DFT results

Compound & Space group & Case & experimental value & Functional & Remark & Result \\
\hline
ScYN$_{2}$ & C2/m, #12 & - & - & revPBE & - & V/N 13 Å³ per atom \\
MoGeSi & I4mm & +2% biaxial strain in the (001) plane, other dimensions held & - & DFT (r2SCAN) & doubtful & electronic DOS in a window of about ±0.2 eV centered on the Fermi energy 0.083 states/eV per atom \\
RuCo2NiSi8 & R3m & +1% biaxial strain in the (10-10) plane & - & PET-OMat-S (machine-learned potential) & - & V/N 14 Å³ per atom \\
Pd$_{3}$TaTi$_{2}$Si$_{3}$ & Amm2, #38 & shear strain of +3% between the [010] and [100] directions & - & DFT (r2SCAN) & - & electronic DOS in a window of about ±0.2 eV centered on the Fermi energy 0.443 states/eV per atom; strain energy per atom 5.181 meV/atom; shearing stress 3.720 GPa \\
WTa$_{3}$O$_{8}$ & Cmmm, #65 & - & - & optB86b-vdW & doubtful: it includes the strain energy of another functional's geometry & ΔH$_{f}$ -2.6 eV per atom \\
β-silicon nitride & - & biaxial ε$_{∥}$ = -2.25%, (10$\bar{1}$0) plane & - & GFN1-xTB (tight binding) & - & hole effective mass (harmonic mean over directions) 1.718 m₀; strain energy per atom 12.77 meV/atom; half-trace of the in-plane stress tensor (compression negative) -8.182 GPa \\
MoW$_{3}$S$_{8}$ & P$\bar{6}$m2, #187 & - & - & PET-OMAD-S+D3(BJ) (machine-learned potential) & - & V/N 16 Å³ per atom \\
MoNb & Cmmm, #65 & - & - & DFT-PBEsol & - & V/N 16 Å³ per atom \\
Ru$_{4}$Ge$_{3}$Si & R3, #146 & biaxial ε$_{∥}$ = -1.5%, (0001) plane & - & HSE06@PBE & doubtful: the k-points may have missed a band edge, or a crossing of bands & theoretical bandgap 0.4 eV \\
3R-molybdenum disulfide & - & - & a = 3.16, c = 18.45 Å (molybdenite-3R), density 5.0098 g/cm³ (3R, single crystal) & rev-vdW-DF2 & - & lattice parameter a 3.170 Å; cell parameter along the c axis 18.38 Å; theoretical density 4.985 g/cm^3; mean nearest-neighbour distance 2.409 Å \\
Sn$_{5}$Ni$_{5}$Zr$_{4}$Sc & R3m, #160 & - & - & DFT-PBE & - & max. atomic spin moment m$_{s}$ 0.000 μB \\
calcium disulfide & I4/mmm, #139 & - & - & TPSS & - & hole effective mass (harmonic mean over directions) 0.774 m₀ \\